Crystal	Case	Functional	Remark	Isotropic ⁶⁹Ga hyperfine interaction A_iso [MHz]	⁶⁹Ga principal hyperfine coupling (smallest in magnitude) [MHz]	Intermediate-magnitude principal component of the gallium-69 hyperfine interaction [MHz]	Largest-magnitude ⁶⁹Ga A-tensor principal component [MHz]
a-InGaZnO4	Ga atom (neighbours O at 1.79, 1.83, 1.85 and 1.89 Å; nearest metal Ga at 2.90 Å; 4.58 Å from the defect) at an O vacancy holding one H (charge 0; as H on metal; the missing O was bonded to 1 Ga and 2 Zn; nearest metals Zn at 1.8 Å, Ga at 1.9 Å, Zn at 2.0 Å, Zn at 2.7 Å and Zn at 3.3 Å)	LAK on r²SCAN geometries	not checked against measurements; a learned potential made the glass; it may ionize in a larger cell; the isotropic part lacks core polarization; this form is never the stable one in HSE06	131	127	127	139